Calculated properties

| formula | space group | theory | result | experiment |
|---|---|---|---|---|
| monoclinic ordered PbGe0.5Si2.5 | Cm | PBEsol | density 5.339 g cm⁻³; average nearest-neighbour interatomic distance 2.460 Å; a-axis lattice constant 8.120 Å; cell length b 8.259 Å; unit-cell parameter c 5.821 Å; cell angle beta (conventional cell) 90.79 deg | - |
| MgTe | Fm-3m | PBE | density 4.736 g cm⁻³; average nearest-neighbour interatomic distance 2.986 Å; a-axis lattice constant 5.973 Å; d_min(Mg–any atom) 2.986 Å | MgTe (wurtzite, P63mc): density = 3.85 g/cm³ |
| monoclinic InGa2As3 | Cm | PBE | density 5.160 g cm⁻³; average nearest-neighbour interatomic distance 2.519 Å; a-axis lattice constant 15.51 Å; cell length b 4.156 Å; unit-cell parameter c 9.946 Å; cell angle beta (conventional cell) 105.9 deg | - |
| tetragonal TiIrAl2 | I4/mmm | PBE | density 8.259 g cm⁻³; average nearest-neighbour interatomic distance 2.681 Å; a-axis lattice constant 4.486 Å; unit-cell parameter c 5.875 Å; mean distance between the iridium site and the 14 closest atoms 2.858 Å | - |